Crystal, Space group, System, Theory, Surface energy σ [J m⁻²]
W5Ge3 (tungsten germanide), I4/mcm, (110) slab, r2SCAN, 1.49
Ba2O, P4/nmm, (102) surface, r2SCAN, 0.30